{"formula": "single gas-phase pair of neutral Li and Zn atoms", "case": "lowest electronic state found, relative to the separate atoms", "xc": "scalar-relativistic MP2", "remark": "not checked against measurements", "interatomic potential energy U(r) at r = 0.7 Å [eV]": 72.61, "interatomic potential energy U(r) at r = 0.8 Å [eV]": 44.78, "interatomic potential energy U(r) at r = 0.9 Å [eV]": 28.80, "interatomic potential energy U(r) at r = 1 Å [eV]": 19.41, "interatomic potential energy U(r) at r = 1.1 Å [eV]": 13.64, "interatomic potential energy U(r) at r = 1.2 Å [eV]": 9.877}
{"formula": "single gas-phase pair of neutral Ni and Ta atoms", "case": "lowest electronic state found, relative to the separate atoms", "xc": "scalar-relativistic PBE0", "remark": "not checked against measurements", "interatomic potential energy U(r) at r = 0.8 Å [eV]": 390.9, "interatomic potential energy U(r) at r = 0.9 Å [eV]": 224.5}
{"formula": "an isolated pair of neutral N and Cl atoms", "case": "lowest electronic state found, relative to the separate atoms", "xc": "scalar-relativistic LDA", "remark": "not checked against measurements", "interatomic potential energy U(r) at r = 1.4 Å [eV]": -3.528}
{"formula": "an isolated pair of neutral Ne and Na atoms", "case": "lowest electronic state found, relative to the separate atoms", "xc": "scalar-relativistic r²SCAN", "remark": "not checked against measurements", "interatomic potential energy U(r) at r = 0.1 Å [eV]": 8367.9, "interatomic potential energy U(r) at r = 0.125 Å [eV]": 5874.9, "interatomic potential energy U(r) at r = 0.15 Å [eV]": 4342.6, "interatomic potential energy U(r) at r = 0.2 Å [eV]": 2629.3, "interatomic potential energy U(r) at r = 0.25 Å [eV]": 1710.4, "interatomic potential energy U(r) at r = 0.3 Å [eV]": 1146.7}
{"formula": "single gas-phase pair of neutral Br and Mo atoms", "case": "lowest electronic state found, relative to the separate atoms", "xc": "scalar-relativistic MP2", "remark": "not checked against measurements", "interatomic potential energy U(r) at r = 1 Å [eV]": 181.2, "interatomic potential energy U(r) at r = 1.1 Å [eV]": 116.8, "interatomic potential energy U(r) at r = 1.2 Å [eV]": 75.82, "interatomic potential energy U(r) at r = 1.3 Å [eV]": 48.94, "interatomic potential energy U(r) at r = 1.4 Å [eV]": 31.08, "interatomic potential energy U(r) at r = 1.5 Å [eV]": 19.45}
{"formula": "single gas-phase pair of neutral F and Cl atoms", "case": "lowest electronic state found, relative to the separate atoms", "xc": "scalar-relativistic Hartree-Fock", "remark": "not checked against measurements", "interatomic potential energy U(r) at r = 0.35 Å [eV]": 1009.3, "interatomic potential energy U(r) at r = 0.4 Å [eV]": 731.9, "interatomic potential energy U(r) at r = 0.45 Å [eV]": 550.8, "interatomic potential energy U(r) at r = 0.5 Å [eV]": 425.7, "interatomic potential energy U(r) at r = 0.6 Å [eV]": 246.1, "interatomic potential energy U(r) at r = 0.7 Å [eV]": 136.1}
{"formula": "single gas-phase pair of neutral O and La atoms", "case": "lowest electronic state found, relative to the separate atoms", "xc": "scalar-relativistic ωB97M-V", "remark": "not checked against measurements", "interatomic potential energy U(r) at r = 0.6 Å [eV]": 491.1, "interatomic potential energy U(r) at r = 0.7 Å [eV]": 298.7, "interatomic potential energy U(r) at r = 0.8 Å [eV]": 182.0, "interatomic potential energy U(r) at r = 0.9 Å [eV]": 105.6, "interatomic potential energy U(r) at r = 1 Å [eV]": 58.14, "interatomic potential energy U(r) at r = 1.1 Å [eV]": 29.86}
{"formula": "single gas-phase pair of neutral Br and Os atoms", "case": "lowest electronic state found, relative to the separate atoms", "xc": "scalar-relativistic r²SCAN", "remark": "not checked against measurements; lacks spin-orbit coupling, which matters here", "interatomic potential energy U(r) at r = 1.8 Å [eV]": 1.274, "interatomic potential energy U(r) at r = 2 Å [eV]": -2.204, "interatomic potential energy U(r) at r = 2.2 Å [eV]": -3.185}
{"formula": "an isolated pair of neutral O and Au atoms", "case": "lowest electronic state found, relative to the separate atoms", "xc": "scalar-relativistic PBE0", "remark": "not checked against measurements", "interatomic potential energy U(r) at r = 1.8 Å [eV]": -2.070}
{"formula": "single gas-phase pair of neutral Si and Ti atoms", "case": "lowest electronic state found, relative to the separate atoms", "xc": "scalar-relativistic MP2", "remark": "not checked against measurements", "interatomic potential energy U(r) at r = 0.45 Å [eV]": 921.7, "interatomic potential energy U(r) at r = 0.5 Å [eV]": 684.4, "interatomic potential energy U(r) at r = 0.6 Å [eV]": 408.8, "interatomic potential energy U(r) at r = 0.7 Å [eV]": 265.7, "interatomic potential energy U(r) at r = 0.8 Å [eV]": 176.1, "interatomic potential energy U(r) at r = 1 Å [eV]": 69.36}
{"formula": "isolated system of two neutral silicon atoms", "case": "lowest electronic state found, relative to the separate atoms", "xc": "scalar-relativistic CCSD(T)", "remark": "not checked against measurements", "interatomic potential energy U(r) at r = 0.125 Å [eV]": 10031.8, "interatomic potential energy U(r) at r = 0.15 Å [eV]": 7380.9, "interatomic potential energy U(r) at r = 0.2 Å [eV]": 4322.3, "interatomic potential energy U(r) at r = 0.25 Å [eV]": 2715.8, "interatomic potential energy U(r) at r = 0.3 Å [eV]": 1814.6, "interatomic potential energy U(r) at r = 0.35 Å [eV]": 1283.7}
{"formula": "an isolated pair of neutral Cl and Hg atoms", "case": "lowest electronic state found, relative to the separate atoms", "xc": "scalar-relativistic ωB97M-V", "remark": "not checked against measurements", "interatomic potential energy U(r) at r = 2.2 Å [eV]": -1.011}
{"formula": "an isolated pair of neutral B and Ba atoms", "case": "lowest electronic state found, relative to the separate atoms", "xc": "scalar-relativistic Hartree-Fock", "remark": "not checked against measurements", "interatomic potential energy U(r) at r = 0.45 Å [eV]": 827.4, "interatomic potential energy U(r) at r = 0.5 Å [eV]": 623.9, "interatomic potential energy U(r) at r = 0.6 Å [eV]": 366.5, "interatomic potential energy U(r) at r = 0.7 Å [eV]": 227.0, "interatomic potential energy U(r) at r = 0.8 Å [eV]": 148.3, "interatomic potential energy U(r) at r = 0.9 Å [eV]": 99.83}
{"formula": "single gas-phase pair of neutral Na and Pd atoms", "case": "lowest electronic state found, relative to the separate atoms", "xc": "scalar-relativistic ωB97M-V", "remark": "not checked against measurements", "interatomic potential energy U(r) at r = 0.5 Å [eV]": 988.7, "interatomic potential energy U(r) at r = 0.6 Å [eV]": 554.9, "interatomic potential energy U(r) at r = 0.7 Å [eV]": 331.5, "interatomic potential energy U(r) at r = 0.8 Å [eV]": 206.5, "interatomic potential energy U(r) at r = 0.9 Å [eV]": 131.7, "interatomic potential energy U(r) at r = 1 Å [eV]": 84.65}
{"formula": "an isolated pair of neutral S and Nb atoms", "case": "lowest electronic state found, relative to the separate atoms", "xc": "scalar-relativistic ωB97M-V", "remark": "not checked against measurements", "interatomic potential energy U(r) at r = 0.2 Å [eV]": 11819.9, "interatomic potential energy U(r) at r = 0.25 Å [eV]": 7233.2, "interatomic potential energy U(r) at r = 0.3 Å [eV]": 4737.3, "interatomic potential energy U(r) at r = 0.35 Å [eV]": 3291.8, "interatomic potential energy U(r) at r = 0.4 Å [eV]": 2362.5, "interatomic potential energy U(r) at r = 0.45 Å [eV]": 1686.2}
{"formula": "single gas-phase pair of neutral Li and Kr atoms", "case": "lowest electronic state found, relative to the separate atoms", "xc": "scalar-relativistic r²SCAN", "remark": "not checked against measurements", "interatomic potential energy U(r) at r = 0.1 Å [eV]": 7567.5, "interatomic potential energy U(r) at r = 0.125 Å [eV]": 5254.8, "interatomic potential energy U(r) at r = 0.15 Å [eV]": 3807.0, "interatomic potential energy U(r) at r = 0.2 Å [eV]": 2182.9, "interatomic potential energy U(r) at r = 0.25 Å [eV]": 1378.3, "interatomic potential energy U(r) at r = 0.3 Å [eV]": 940.7}